First-principles data

crystal, system, method, remark, result
trigonal YOF, Mo at an interstitial site (Mo(i)), r²SCAN, the spin is unsure; a lower state may be missing, number of unpaired electrons in the +6 charge state 0.0; number of unpaired electrons in the +5 charge state 1; number of unpaired electrons in the +4 charge state 2; number of unpaired electrons in the +3 charge state 1; number of unpaired electrons in the +2 charge state 0.0; number of unpaired electrons in the +1 charge state 1
"H-passivated Si(100)-(2×1), each dimer atom bonded to one H", "reaction Si-H* + Ru(EtCp)(dmpd) → Si-Ru(EtCp)* + Hdmpd (ligand exchange on a hydrogen-ended surface; dmpd = 2,4-dimethylpentadienyl), in-plane supercell area 1.18 nm²", HSE06-D3(BJ)//r²SCAN+rVV10, not checked against measurements, "adsorption energy before reaction (negative if bound) -0.74 eV; reaction energy ΔE, separated reactants → separated products 0.78 eV; energy of reaction from isolated reactants to isolated products, at the best site identified 0.68 eV; E(adsorbed products) − E(separated reactants), before desorption -0.82 eV; energy cost of desorbing the gaseous product from the surface 1.59 eV"
oxidation of the Si–Ge linkage in the SiGe model compound SiH(SiH3)2–GeH3 with AcOOH in H2O, "3 additional explicit water molecules, 1 M etchant, single-step oxidation", LC-ωPBE-D3(BJ)/SMD//B3LYP-D4, this method missed its lab check; ωB97M-V's barriers for Ge and SiGe are far above those from measured etch rates, Gibbs free energy barrier at 25 °C (largest rise from the reactants or any preceding minimum) 145.7 kJ/mol; log10 of the reaction rate per bond in 1/s from the Eyring equation at 25 °C with 1 M etchant -12.7
a free-standing (111) film of 5 cation layers cut from monoclinic (P21/c) Hf0.5Zr0.5O2, "Hf and Zr in alternate planes, with 4 × (O added as a peroxide) on each face per 49 Å² cell", r²SCAN+rVV10, not checked against measurements; rough, triplet–singlet energy difference (positive when the singlet is lower) 3.4 eV